DFT results

- cubic IrFeP in #216: DFT-r2SCAN absorption of a small sphere in water (400 to 700 nm) 15 μm²/μm³, absorption of a small sphere in water (700 to 1350 nm) 4.2 μm²/μm³